First-principles data

[r²SCAN] Na2Sc2RuO6 in C2/m, #12: volume per atom = 12.4 Å3/atom
[r²SCAN] CaNi5Si2 in Immm: volume per atom = 13.2 Å3/atom
[r²SCAN] Ni9InSn2 in P4/mmm, #123: volume per atom = 12.6 Å3/atom
[r²SCAN] Y6Pt2N in P21/c, #14: volume per atom = 24.1 Å3/atom